Simulation summary

Task: estimate the r²SCAN+D3(BJ) result for Nb3TeI7 (space group No. 156) (+1.6% uniaxial strain along [11-20]).
Answer: mean transverse strain -0.336 %

Task: estimate the DFT (PBEsol) result for MnB2 (manganese diboride) (space group No. 191) (+2.4% uniaxial strain along [0001]).
Answer: mean transverse strain -0.454 %

Q: What does r²SCAN+D3(BJ) give for TiPtSe2Te2 (space group No. 156) (-3% uniaxial strain along [1-100])?
A: The mean transverse strain is 1.338 %.

Task: estimate the HSE06+D3 result for Li2TeCl6 (space group No. 162) (+1.5% uniaxial strain along [1-100]).
Answer: mean transverse strain -0.350 %

Q: What does r²SCAN+D3(BJ) give for laitakarite (Bi4Se3) (space group No. 166) (+1.2% uniaxial strain along [11-20])?
A: The mean transverse strain is -0.455 %.

Task: estimate the r²SCAN+D3(BJ) result for CuSn2O3 (space group No. 99) (-0.75% uniaxial strain along [110]).
Answer: mean transverse strain 0.206 %

Q: What does r2SCAN meta-GGA give for Rb2CoF4 (space group No. 139) (-1% uniaxial strain along [110])?
A: The mean transverse strain is 0.263 %.

Q: What does r2SCAN meta-GGA give for ilmenite-type CuVO3 (space group No. 148) (+3% uniaxial strain along [0001])?
A: The mean transverse strain is -0.652 %.

Task: estimate the HSE06 hybrid DFT result for Ruddlesden-Popper Ba4Zr3S10 (space group No. 139) (+1.5% uniaxial strain along [110]).
Answer: mean transverse strain -0.428 %

Task: estimate the r2SCAN meta-GGA result for MgPt2Al (space group P4/mmm) (-0.5% uniaxial strain along [001]).
Answer: mean transverse strain 0.172 %

Task: estimate the r2SCAN meta-GGA result for TiPdGe (space group No. 189) (+2% uniaxial strain along [1-100]).
Answer: mean transverse strain -0.694 %

Q: What does r2SCAN meta-GGA give for Ba2IrNiZn6 (space group No. 166) (+2% uniaxial strain along [1-100])?
A: The mean transverse strain is -0.705 %.

Task: estimate the HSE06 hybrid DFT result for MgHg2ZnTe4 (space group No. 115) (+0.5% uniaxial strain along [001]).
Answer: mean transverse strain -0.189 %

Task: estimate the r2SCAN meta-GGA result for BaRu2SiP (space group No. 107) (-3% uniaxial strain along [001]).
Answer: mean transverse strain 0.531 %

Task: estimate the r2SCAN meta-GGA result for La2IrIn8 (space group No. 123) (+1% uniaxial strain along [110]).
Answer: mean transverse strain -0.273 %

Task: estimate the DFT (PBEsol) result for PuGa (space group No. 139) (+0.75% uniaxial strain along [110]).
Answer: mean transverse strain -0.198 %